Within GGA-PBEsol, Zn2SnSiO6 (R3) (+2% biaxial strain parallel to (11-20)) is found to have an electron effective mass m* of 0.23 m₀.
Ni3Ag3Sn2 (Pmm2) was studied in SevenNet-0 (machine-learned potential), where its compression modulus equals 98 GPa.
ZnSnO2 (P4mm) was studied in r²SCAN, where its electron effective mass m* equals 0.53 m₀.
Ba4TlCdSn2 (R-3m) was studied in LDA (remark: doubtful: it includes the strain energy of another functional's geometry), where its enthalpy of formation equals -0.51 eV atom⁻¹.